Calculated properties

Compound  Symmetry  System  Theory  Remark  Result
isolated Nb atom on defective free-standing ML InSe (one V_Se, upper face)  -  -  rev-vdW-DF2 on r2SCAN+rVV10 geometries  not checked against measurements; a trap on the path costs more to leave; from below, a trap on the path costs more to leave; the highest hop lies on one face, not in the crossing; assumes that the spin changes freely  through-layer migration barrier for an atom landing on the upper face, relative to its landing site 1.11 eV; bottom-to-top penetration barrier (E_b) from the as-landed adsorbed state 0.07 eV
α-cristobalite SiO2(101) with 4.9 single silanols per nm²  -  etch step (*O)3Si(CH3) + Cl(g) → (*O)3Si(CH2•) + HCl(g) (Cl• taking H), 1.63 nm² cell  HSE06-D3(BJ)//r2SCAN+rVV10 with a ωB97M-V cluster correction  r2SCAN+rVV10 missed its lab check on barriers; semilocal DFT tends to lower or remove radicals' barriers; without the halogen atom's spin-orbit coupling  barrier height relative to the separated reactants -0.02 eV
N₂ adsorbed on Cl-terminated Si(111), with one Cl on each top Si atom  -  coverage 0.87 per nm², intact  r2SCAN+rVV10  -  shortest adsorbate-surface N(ads)···Cl(surf) contact (non-bonded) 3.50 Å; largest adsorption-induced change in N-N bond length 0.001 Å
MoCl₄(ads) → MoCl₃(ads) + Cl(ads) on Si-terminated Mo₃Si(110), CH₃-precovered at 7.4 nm⁻²  -  1.35 nm² cell  rev-vdW-DF2  this method missed its lab check on clean surfaces' barriers; the layer has a lower arrangement that the search missed; the layer rearranges into a higher form than its reference, and a lower one may exist  energy barrier for the surface reaction from the adsorbed initial state 1.00 eV; transition-state energy referenced to the vapor-phase reactant 0.66 eV
single interstitial Ni atom in a-La₂Si₂O₇  -  charge +3, Fermi level at mid-gap, mean over cells' lowest sites  HSE06 on r2SCAN geometries  not checked against measurements; a learned potential made the glass; the glass settled further in some cells  dissolution energy with respect to a free Ni atom -0.87 eV
WC  P6̄m2, no. 187  Ta diffusing by the vacancy mechanism, on W's site, paired with a vacancy of W  PBEsol on r2SCAN geometries  the same calculation in r2SCAN missed its lab check  activation energy of diffusion at a fixed vacancy concentration 3.80 eV
Si2CN4  Aea2  In on C's site  HSE  a charge may not be stable; the carriers may be the host's own; the host's gap may be too narrow; not checked against measurements  double acceptor level (-1/-2) above E_v 4.48 eV; double acceptor level (-1/-2) below E_c 1.31 eV; triple acceptor level (-2/-3) above E_v 4.52 eV; triple acceptor level (-2/-3) below E_c 1.26 eV
Si₂H₆* on CsCl-structured RuSi(110), Ru/Si-terminated, precovered with 14.4 Si nm⁻²  -  0.97 nm² cell  rev-vdW-DF2  this method missed its lab check on clean surfaces; an adsorbate has partly split; it may split as it lands; it binds differently on the clean surface  ΔE_ads relative to the clean surface (positive = weaker adsorption) 2.47 eV
pre-reaction complex of the gas-phase protolysis IrCl₃ + (CH₃)₂NNH₂ → Ir(CH₃N(CH₃)NH)Cl₂ + HCl  -  triplet  PW6B95-D3(BJ)//ωB97X-D3(BJ)  not checked against measurements; strong spin-orbit coupling is left out  enthalpy at 298 K with respect to the infinitely separated reactants -171.3 kJ/mol
CO on aluminum-terminated D0₂₃-structured ZrAl₃(110)  -  -  RPBE//rev-vdW-DF2  the same calculation in rev-vdW-DF2 missed its lab check on binding energies  ΔG_ads (harmonic approximation, 200 °C, 10 Pa) 0.48 eV; ΔG_ads (harmonic approximation, 300 °C, 10 Pa) 0.71 eV; ΔG_ads (harmonic approximation, 400 °C, 10 Pa) 0.93 eV
near-surface diffusion of F away from the bulk in Si/Ti-terminated TiSi(210)  -  axes b < c < a, 1.0 F atoms/nm², from its most stable site up to 2.15 Å deep to that on the surface  RPBE on rescaled rev-vdW-DF2 geometries  not checked against measurements; a host atom moved far off its site  ZPE-uncorrected overall barrier 0.37 eV
clean Ge(100)-p(2×2) with buckled dimers  -  C atom (bonded to O and 2 Co) of intact adsorbed dicobalt hexacarbonyl tert-butylacetylene, coverage 0.78 per nm²  r2SCAN on r2SCAN+rVV10 geometries  partly dissociated, with a bond stretched by over 18%; less sure, as electrons probably drifted into a level that the hole pulls down  Q_Bader of C (final state, incl. core-hole charge) 0.26 e; gain in QTAIM electron population of the adsorbate due to the core hole (exaggerates the charge transfer) 0.39
ZrN  Fm3̄m, no. 225  Y diffusing by the vacancy mechanism, on Zr's site, paired with a vacancy of Zr  PBEsol on r2SCAN geometries  the same calculation in r2SCAN missed its lab check  activation energy of diffusion at a fixed vacancy concentration 4.52 eV
corundum (Al₂O₃)  -  complex of Zn substituting for Al and Mg substituting for Al, charge -1, spin 1/2, about C1 symmetry, nucleus: Al with 6 O at 1.86 to 1.97 Å, 1.86 Å from the atom with the most spin  HSE  HSE06, which gave the structure, may spread the hole too far; the isotropic part lacks core polarization  principal ²⁷Al hyperfine coupling of smallest magnitude -13.6 MHz; aluminum-27 A-tensor principal value ranked second by magnitude -15.9 MHz; ²⁷Al principal hyperfine constant A_ii (largest in magnitude) -16.3 MHz
polar orthorhombic Hf₀.₅Zr₀.₅O₂ (space group 29) with cation-site Ag at 6.25% and compensating O vacancies on 4.69% of the O sublattice  -  stress-free, one quasi-random Hf15Zr15Ag2O61 cell  r2SCAN+rVV10  -  average clamped static dielectric constant 25.9; static dielectric tensor component ε_11 at fixed strain, with 1 along the long axis a 20.8; ε_b at fixed strain (static) 24.5; κ along the polar axis c (static, fixed strain) 32.3
perovskite BaTiO3 with 2 Nd for Ba and 1 Ba vacancy in 8 formula units  -  lowest arrangement found, stress-free, space group P4mm, pseudocubic axes a ≤ b ≤ c  PBEsol on r2SCAN+rVV10 geometries  not checked against measurements  mean Z*_aa(Ba) 2.76 e; mean barium dynamical effective charge along the b axis 2.76 e; mean Born effective charge Z*_cc of Ba 2.80 e; mean Z*_aa(Nd) 4.10 e; mean neodymium dynamical effective charge along the b axis 4.10 e; mean Born effective charge Z*_cc of Nd 4.27 e
Si₂H₆(ads) on TaSi₂(101̄2) (Si-term., 3.9 N(CH₃)₂/nm² preadsorbed)  -  1.53 nm² cell  r2SCAN+rVV10//rev-vdW-DF2  the same calculation in rev-vdW-DF2 missed its lab check on clean surfaces; an adsorbed state may be short-lived  E_ads (negative if bound) -0.34 eV
W at the Ir/TiN coincidence phase boundary with (111) planes facing each other and N-terminated TiN  -  most stable interstitial site, one solute atom per 1.02 nm², matched at 16:13 surface cells, rotated by 13.9°, TiN strained by 0.8% and 0.8%  r²SCAN  not checked against measurements; an idealized interface, with no sites tried inside the TiN  segregation energy relative to a substitutional site in bulk Ir (negative = favorable segregation) -0.50 eV
Tl-doped InSb (F-43m, 4.5×10²⁰ cm⁻³, 3.12% of In sites substituted)  -  periodic array of neutral dopants, at the undoped r2SCAN+rVV10 lattice, no spin-orbit coupling  LAK on r2SCAN geometries  not checked against measurements  folding-corrected conduction band slope dE/dk relative to the undoped band's, at the energy one electron per dopant would fill up to 0.99; unfolded CB spectral weight at E_F assuming 1 e⁻ per dopant 97 %; contribution of thallium orbitals to the conduction band at the hypothetical Fermi surface for one electron per dopant 6.0 %; percentage contribution of the replaced atom to the undoped conduction band, at the level it would fill to if each dopant gave one electron 1.6 %
hexagonal La₂O₃  P3̄m1, no. 164  Mn in an interstitial position  HSE  a lower state may be missing; less sure for a partly filled d or f shell; r2SCAN misplaces the host's 4f levels; an unsure finite-size correction; the carriers may be the host's own; a charge may not be stable; the host's gap may be too narrow; this method missed its lab check  transition level (+5/+4) above E_v 0.57 eV; transition level (+5/+4) below E_c 4.66 eV
short-circuited Mo(110)/HfO₂(001)/Mo(110) capacitor with a polar Pca2_1 film  -  8 cation planes thick, bcc Mo strained to fit the film, abrupt single-domain model, polarization counted from cubic fluorite, with 1/2 O removed for each outermost cation at its top interface, polarized toward the top interface, at the interface that the polarization points away from  r2SCAN+rVV10  not checked against measurements  O(film)–Mo(electrode) contacts per unit interface area 19.1 per nm²; closest O(film)···Mo(electrode) contact 2.07 Å; average O(film)–Mo(electrode) bond length 2.19 Å; Hf(film)–Mo(electrode) contacts per unit interface area 28.0 per nm²; closest Hf(film)···Mo(electrode) contact 2.92 Å; average Hf(film)–Mo(electrode) bond length 3.41 Å
aqueous-phase scission of the Si–Si bond in SiH₃-SiH₃ (a molecular model of silicon) by HF  -  2 further explicit waters, etchant at 1 mol/L, associative path  ωB97M-V/C-PCM//B3LYP-D4  this method missed its lab check; the change with temperature is unreliable  per-bond log10 TST rate (rate in s⁻¹) for 1 M etchant at T = 80 °C -8.7
monoclinic (P21/c) ZrO2 with Sc on 3.12% of the cation sites and V on 3.12% of the cation sites  -  stress-free, one quasi-random Zr30ScVO64 cell  GGA-PBEsol  not checked against measurements  minimum pseudocubic lattice parameter 5.119 Å
zinc-blende GaAs  F-43m  B on Ga's site next to Ga on As's site, charge -1, spin 1/2, about Cs symmetry, nucleus: As with 4 Ga at 2.46 Å, 8.01 Å from the atom with the most spin, mean of 2 alike  DD-PBE0 on HSE06 geometries  -  site spin magnetisation (Voronoi-cell integration) 0.022 electrons
zinc-blende GaP  -  Re substituting for Ga  G₀W₀@r2SCAN + r2SCAN relaxation energies  spin-orbit coupling matters here, and is left out; less sure for a partly filled d or f shell; not converged with the cell's size; not checked against measurements  donor level (+1/0) above E_v 0.53 eV; acceptor level (0/-1) above E_v 1.84 eV
Si₂₈B₂₄N₅₄C₈H₁₀ model of amorphous SiBCN with 8 at.% hydrogen  -  reaction Si-N + HBr → Si-Br + H-N of one molecule with one Si-N bond, at one 1.69 Å bond picked as typical, with the attacked Si bonded to 3 N and 1 C, and the leaving N to 1 H and 2 Si at angles of 110° and 123° to the bond  r2SCAN+rVV10  this method missed its lab check on reaction energies; the glass is a bond-switching model; other bonds change too; this glass's gap and easiest reactions may be those of defects; the molecule splits at another bond first  reaction energy ΔE referenced to the isolated molecule and the bare glass, negative if favorable 3.42 eV
substitutional Cu on the Al sublattice at the NiAl(110)/bcc Ta(110) coincidence interface  -  substituting on the most compressed Al site, one solute atom per 0.70 nm², matched at 2:3 surface cells, rotated by 0°, Ta strained by 0.1% and 0.1%  r²SCAN  not checked against measurements; an idealized interface, with no sites tried inside the Ta  segregation energy relative to a substitutional site in bulk NiAl (negative = favorable segregation) 0.05 eV
MFM capacitor of wurtzite-structure Al₀.₆₇Sc₀.₃₃N (0001) on Pt(111) and under Pd(111), with the electrodes shorted  -  8 cation planes thick, ordered alloy with zigzag chains of the rarer cation, fcc Pt and fcc Pd strained to fit the film, abrupt single-domain model, polarized toward the top interface, at the interface that the polarization points away from  r2SCAN+rVV10  not checked against measurements  Al(film)–Pt(electrode) contacts per unit interface area 21.7 per nm²; closest Al(film)···Pt(electrode) contact 3.02 Å; average Al(film)–Pt(electrode) bond length 3.05 Å
a-In₂O₃  -  In atom (neighbours O at 2.08, 2.10, 2.14 and 2.30 Å; H at 1.88 Å; nearest metal In at 3.29 Å; 1.88 Å from the defect) at an O vacancy holding two H (charge +2; as one H on metal and a hydroxyl; the missing O was bonded to 3 In; nearest metals In at 2.2 Å, In at 2.3 Å, In at 2.4 Å, In at 3.2 Å and In at 3.2 Å)  r²SCAN  not checked against measurements; a learned potential made the glass; without the cell's charged background, about 0.2 eV higher per unit of positive charge; with the core hole its sign may differ  In 1s binding energy shift in the initial-state approximation, relative to the In mean in the pristine film 0.52 eV; initial-state ΔBE(In 1s) vs. the same atom without the defect 0.65 eV
rupture of the Si–N linkage of Si(OH)₃–NHSi(NH₂)₃ (a molecular model of silicon nitride) on reaction with the F⁻ ion in water  -  3 further explicit waters, etchant at 1 mol/L, associative path  ωB97M-V/C-PCM//B3LYP-D4  this method missed its lab check; ωB97M-V's Si-N barriers are far below those from measured etch rates  overall free-energy barrier ΔG‡ (25 °C, largest climb from the reactants or any earlier minimum) 70.1 kJ/mol; per-bond log10 TST rate (rate in s⁻¹) for 1 M etchant at T = 25 °C 0.5
gas-phase oxidative addition TaHCp2 + CH3OH → TaH2(CH3O)Cp2  -  -  PBE0-D3(BJ)//ωB97X-D3(BJ)  the same calculation in ωB97M-V missed its lab check on activation energies; strong spin-orbit coupling is left out  activation enthalpy at 298 K relative to the separated reactants on the singlet surface -3.8 kJ/mol
zinc-blende CdTe  F-43m  Na on Cd's site next to interstitial H, in its lowest form at each charge  r²SCAN  not checked against measurements  relaxation volume in charge state 0 7.6 Å³; dE_f/dε for biaxial strain in the (001) plane, tension positive, q = 0 -13 meV/%; minimum ∂E_form/∂ε over orientations, uniaxial tension along [110] with lateral relaxation, charge state 0 -19 meV/%; strain derivative of the defect formation energy for uniaxial stress along [110] (tensile strain positive), charge state 0, maximum over defect orientations 7 meV/%